Computed values

one additional N atom incorporated in an amorphous W64B20N16 matrix, mean over cells, without zero-point energy
functional: r2SCAN
remark: not checked against measurements; a site's energy may be too low, if the glass itself settled; a most stable site has a host atom moved to another place, and a lower one may have been missed; a cell of the glass isn't fully settled; a learned potential made the glass
solution energy Es per dissolved atom at the energetically preferred site, from N2 gas: -1.15 eV

one additional S atom incorporated in an amorphous Ta4N5 matrix, in one cell, at the most stable site, with nearby atoms Ta 2.45, Ta 2.47, Ta 2.53, Ta 2.54, Ta 2.62, N 2.77 Å away, without zero-point energy
functional: PBEsol on rescaled r²SCAN geometries
remark: not checked against measurements; a most stable site has a host atom moved to another place, and a lower one may have been missed; a learned potential made the glass
ΔE_sol per atom from triplet S2(g) at the lowest-energy site: -2.87 eV

one additional F atom incorporated in an amorphous Ti47N33O20 matrix, in one cell, at the most stable site, with nearby atoms Ti 2.05, Ti 2.23, Ti 2.25 Å away, without zero-point energy
functional: RPBE on rescaled r²SCAN geometries
remark: not checked against measurements; a cell of the glass isn't fully settled; a most stable site has a host atom moved to another place, and a lower one may have been missed; a learned potential made the glass
solution energy Es per dissolved atom at the energetically preferred site, from F2 gas: -4.55 eV

an extra Ar atom in amorphous W2N, in one cell, at the most stable site, with nearby atoms N 2.49, W 2.51, N 2.59, N 2.75, N 2.85, N 2.87, W 2.94, W 3.10, W 3.12, W 3.14 Å away, without zero-point energy
functional: PBEsol on rescaled r²SCAN geometries
remark: not checked against measurements; a cell of the glass isn't fully settled; a most stable site has a host atom moved to another place, and a lower one may have been missed; a learned potential made the glass
dissolution energy at the most stable site per atom, from Ar gas: 4.07 eV